Simulation summary

amorphous In-Zn oxide (In:Zn = 2:1), O atom (bonded to 2 In and 2 Zn; 3.19 Å from the defect) at interstitial H (charge -1; as H on metal; nearest metals In at 1.8 Å, In at 1.9 Å, In at 3.0 Å, In at 3.4 Å and Zn at 3.7 Å) by LAK on r²SCAN geometries (remark: such values missed their lab check; a learned potential made the glass; usually not the lowest form at this charge; includes a lasting rearrangement of the glass) -> quadrupole coupling C_Q of ¹⁷O 1.57 MHz
non-crystalline Ga-Zn oxide of metal composition Ga:Zn = 5:1, O atom (bonded to 3 Ga at 1.84 to 1.99 Å) (the higher in coupling of 2 such), pristine, quenched model 5 by DFT-r2SCAN (remark: such values missed their lab check; a learned potential made the glass; the sign means little, as η is near 1) -> quadrupole coupling C_Q of ¹⁷O 4.22 MHz, field-gradient asymmetry η 0.94
amorphous Ga-Zn oxide (Ga:Zn = 1:1), O atom (bonded to 2 Ga and 1 Zn; 2.90 Å from the defect) at an O vacancy holding one H (charge +1; as H on metal; the missing O was bonded to 3 Ga; nearest metals Ga at 1.9 Å, Ga at 2.4 Å, Ga at 2.8 Å, Zn at 2.9 Å and Zn at 3.4 Å) by HSE06 on r²SCAN geometries (remark: such values missed their lab check; a learned potential made the glass) -> quadrupole coupling C_Q of ¹⁷O 4.95 MHz
amorphous In-Ga-Zn-O (In:Ga:Zn = 1:4:1), O atom (bonded to 1 In and 2 Ga; 2.61 Å from the defect) at interstitial H (charge -1; as H on metal; nearest metals Zn at 1.7 Å, In at 1.8 Å, Ga at 2.8 Å, Ga at 2.9 Å and Ga at 3.4 Å) by HSE06 on r²SCAN geometries (remark: such values missed their lab check; a learned potential made the glass; usually not the lowest form at this charge) -> quadrupole coupling C_Q of ¹⁷O 4.67 MHz